HfTiO4 [Pmn21], at 5 GPa by optB88-vdW (remark: doubtful) => electron band mass 1.54 m₀
cubic SrF2 by PBE+D3(BJ) => electron band mass 0.52 m₀